crystal & symmetry & method & result \\
\hline
MnNi$_2$In & #225 & MACE-MPA-0 (machine-learned potential) & VRH shear modulus G 39.77 GPa; Hill Young's modulus E$_H$ 108.1 GPa; single-crystal elastic constant C11 142.3 GPa; single-crystal elastic constant C12 121.5 GPa; single-crystal elastic constant C44 88.79 GPa; ν$_H$ 0.360 \\
LiBiSCl$_2$ & #63 & SevenNet-l3i5+D3(BJ) (machine-learned potential) & VRH shear modulus G 17.22 GPa; Hill Young's modulus E$_H$ 43.91 GPa; ν$_H$ 0.275; polycrystalline longitudinal elastic wave velocity v$_l$ 3.341 km/s; v$_t$ (polycrystal) 1.861 km/s; θ$_D$ from the mean sound velocity 222.6 K \\